Calculated properties

[r²SCAN+U, with Gd³⁺ and U = 5 eV] TlGd3O6 (C2/m, monoclinic), U: 5, valence: 3: energy position of the topmost occupied 4f state from r²SCAN+U = -4.8 eV, lowest-lying empty 4f level position calculated with r2SCAN + Hubbard U = 6.9 eV